Computed values

Hf8Cr in I4/mmm by r2SCAN -> density of states within about 0.2 eV of the Fermi level 1.403 states/eV per atom
lutetium fluoride (LuF3) in Pmmn by HSE06 -> electron effective mass 0.57 electron masses